DFT results

## non-crystalline InGaZnO4 with 6.9 surface OH groups per square nanometer, reaction Hf(MeCp)2Me(OMe) → Hf(MeCp)2(OMe)* + Me* (with one of the surface's OH pulled off it and onto the Hf in the product's settled form, so that the unit has no bond to the surface; Hf(MeCp)2Me(OMe) = methoxo(methyl)bis(methylcyclopentadienyl)hafnium), 1.16 nm² surface unit cell
r2SCAN+rVV10 results
remark: one patch of a glass that a learned potential made; the slab has a lower form
dTS(Hf–O) of the bond formed in the reaction: 2.18 Å
dTS(C–Ga) of the bond formed in the reaction: 2.46 Å
dTS(Hf–C) of the bond cleaved in the reaction: 2.46 Å
TS imaginary frequency (lower bound): 104 cm⁻¹

## F-terminated amorphous Al2O3 (7.2 F nm⁻²), reaction Hf(NEtMe)4 → Hf(NEtMe)3* + NEtMe* (Hf(NEtMe)4 = tetrakis(ethylmethylamido)hafnium), 2.22 nm² surface unit cell
r2SCAN+rVV10 results
remark: one patch of a glass that a learned potential made; the slab has a lower form
dTS(Hf–O) of the bond formed in the reaction: 2.15 Å
dTS(N–Al) of the bond formed in the reaction: 1.83 Å
dTS(Hf–N) of the bond cleaved in the reaction: 2.76 Å
TS imaginary frequency (lower bound): 42 cm⁻¹
zero-point energy correction to the transition-state energy relative to the separated reactants: 0.22 eV

## Ru(0001), with a quarter layer of O in hcp hollows (2×2), reaction Hf(MeCp)2Me(OMe) → Hf(MeCp)2Me* + OMe* (Hf(MeCp)2Me(OMe) = methoxo(methyl)bis(methylcyclopentadienyl)hafnium), 1.01 nm² cell
r2SCAN+rVV10 results
remark: crowded by its periodic images
dTS(Hf–O) of the bond cleaved in the reaction: 3.33 Å
TS imaginary frequency (lower bound): 217 cm⁻¹